According to DFT (r2SCAN), an In atom (bonded to 6 O at 2.07 to 2.64 Å) in reduced-density amorphous InGaZnO4 (ρ = 5.24 g cm⁻³) (pristine structure from quench run 3) (remark: such values missed their lab check, which had only other elements; a learned potential made the glass) has a ¹¹⁵In C_Q of 224 MHz and a quadrupolar asymmetry parameter ηQ of 0.88.

According to r2SCAN+rVV10//rev-vdW-DF2, the reaction Ru(EtCp)2* + O* → Ru(cyclo[C(CH2CH3)CCHCHCH])(EtCp)* + OH* on Ru(10-15) (remark: this method puts whole depositions too far uphill) has a ΔE of reaction with adsorbates at infinite separation of -1.92 eV.